Computed values

ordered Ta0.75Nb1.25N3 (Pm, no. 6)
functional: PET-OMAD-S (machine-learned potential)
heat of formation: -1.19 eV per atom

CaYCu2Ga4 (Amm2, no. 38)
functional: HSE06
remark: doubtful: it includes the strain energy of another functional's geometry
heat of formation: -0.48 eV per atom

Mg3Ga (R-3m, no. 166)
functional: r2SCAN
heat of formation: -0.09 eV per atom

Cd3Zn3Se5Te (Cm)
functional: r2SCAN
heat of formation: -0.74 eV per atom

Mg8Hf3ZrPb4 (I4/mmm, no. 139)
functional: HSE06
heat of formation: -0.07 eV per atom

ordered Ta0.5Nb0.5C (R3m, no. 160)
functional: LDA
remark: doubtful: it includes the strain energy of another functional's geometry
heat of formation: -0.70 eV per atom

Ba4Ca4ZnCd3 (Cm)
functional: vdW-DF-C09
remark: doubtful: it includes the strain energy of another functional's geometry
heat of formation: -0.06 eV per atom

TiCoGe (P63mc, no. 186)
functional: PBEsol
heat of formation: -0.64 eV per atom

Mn6AlGa2B6 (C2/m)
functional: PBEsol
heat of formation: -0.40 eV per atom

BeZn2SeTe2 (P3m1, no. 156)
functional: LDA
remark: doubtful: it includes the strain energy of another functional's geometry
heat of formation: -0.45 eV per atom

MgTe (P42/mnm, no. 136)
functional: WC
remark: doubtful: it includes the strain energy of another functional's geometry
heat of formation: -0.80 eV per atom
experiment: MgTe (phase not stated): formation enthalpy = -209.3 kJ/mol (298.15 K)

ZnGa2SeTe3 (P1, no. 1)
functional: PBEsol
heat of formation: -0.39 eV per atom

Pd8GaTe2 (P-1, no. 2)
functional: r²SCAN+SOC
remark: doubtful: it includes the strain energy of another functional's geometry
heat of formation: -0.35 eV per atom

Ta4W3Ir (Pmmm, no. 47)
functional: optB88-vdW
remark: doubtful: it includes the strain energy of another functional's geometry
heat of formation: -0.25 eV per atom

FeNi4Al3 (Cmmm, no. 65)
functional: r2SCAN
remark: not the ground state; doubtful
heat of formation: -0.51 eV per atom

Pt4S6TeSe (Cm)
functional: r²SCAN+D3(BJ)
heat of formation: -0.47 eV per atom